Crystal & System & Theory & Remark & Ionization energy at the positive polar face [eV] & Ionization energy (IE) at the face with negative polarization charge [eV] & Depth of the conduction band minimum below the vacuum level of the positive polar face [eV] & Electron affinity of the negative polar surface [eV] & Calculated band gap (counting any surface states) [eV] \\
\hline
a free-standing (001) film of 8 cation layers cut from polar orthorhombic (Pca21) HfO2 & polar axis c, with 1 × (OH⁻ added on the positive face and H⁺ added on the negative face) per 26 Å² cell & HSE06 on r²SCAN+rVV10 geometries & not checked against measurements; sensitive to the arrangement of H; the k-mesh can miss a band edge & 7.54 & 7.13 & 2.52 & 2.11 & 5.02 \\